DFT results

Sr5Al10Si14O48 [P1] by r²SCAN -> energy above hull 35 meV/atom, cohesive energy 6.40 eV/atom, density 2.96 g/cm³
strontium cerium bromide SrCeBr<sub>6</sub> [C2/m] by r2SCAN+rVV10 -> energy above hull 49 meV/atom, cohesive energy 3.85 eV/atom, density 4.05 g/cm³